DFT results

According to r2SCANh, chalcopyrite CuBS2 has an enthalpy of formation of -0.48 eV per atom.